{"formula": "α-Al2O3", "sg": "R-3c", "case": "Cl on O's site next to a vacancy of O, charge 0, spin 1/2, about C1 symmetry, nucleus: O with 4 Al at 1.82 to 2.04 Å, 3.31 Å from the atom with the most spin", "xc": "PBEsol on HSE06 geometries", "isotropic ¹⁷O hyperfine coupling a [MHz]": -48.5, "axial ¹⁷O hyperfine coupling b (A∥ = a + 2b) [MHz]": -4.89, "quadrupole coupling eQVzz/h of ¹⁷O [MHz]": 2.61, "net spin on the atom (in its Voronoi cell) [electrons]": 0.043}
{"formula": "wurtzite ZnO", "sg": "P63mc", "case": "pair made of substitutional F on the O site and substitutional N on the O site, charge +1, spin 1/2, about Cs symmetry, nucleus: O with 4 Zn at 1.93 to 1.98 Å, 3.21 Å from the atom with the most spin, mean of 2 alike", "xc": "hybrid DFT (HSE06)", "isotropic ¹⁷O hyperfine coupling a [MHz]": -1.45, "axial ¹⁷O hyperfine coupling b (A∥ = a + 2b) [MHz]": -1.76, "quadrupole coupling eQVzz/h of ¹⁷O [MHz]": -0.56, "field-gradient asymmetry η": 0.31, "net spin on the atom (in its Voronoi cell) [electrons]": 0.008, "net p spin on the atom (in its PAW sphere) [electrons]": 0.007}
{"formula": "monoclinic HfO2", "case": "substitutional Cr on the Hf site, charge +1, spin 1/2, about C1 symmetry, nucleus: O with 1 Cr at 1.64 Å and 2 Hf at 2.40 to 2.52 Å, 1.64 Å from the atom with the most spin", "xc": "DD-PBE0 on HSE06 geometries", "isotropic ¹⁷O hyperfine coupling a [MHz]": 12.9, "axial ¹⁷O hyperfine coupling b (A∥ = a + 2b) [MHz]": -7.92, "quadrupole coupling eQVzz/h of ¹⁷O [MHz]": 1.16, "net spin on the atom (in its Voronoi cell) [electrons]": -0.157}
{"formula": "monoclinic ZrO2", "sg": "P21/c", "case": "substitutional Ge on the Zr site, charge -1, spin 1/2, about C1 symmetry, nucleus: O with 3 Zr at 2.10 to 2.20 Å, 2.47 Å from the atom with the most spin", "xc": "DD-PBE0 on HSE06 geometries", "remark": "this charge is never the stable one", "isotropic ¹⁷O hyperfine coupling a [MHz]": -32.9, "axial ¹⁷O hyperfine coupling b (A∥ = a + 2b) [MHz]": -7.65, "quadrupole coupling eQVzz/h of ¹⁷O [MHz]": -0.74, "net spin on the atom (in its Voronoi cell) [electrons]": 0.058}